Computed values

formula, space group, method, remark, "energy of mixing ΔE_mix (reference states: HfP2O6F2 and HfP2O6Cl2, both in space group P-3m1) [meV atom⁻¹]"
ClFHfO6P2, P3m1, SevenNet-0+D3(BJ) (machine-learned potential), doubtful: the cell and its end members may not have kept one structure, -2.799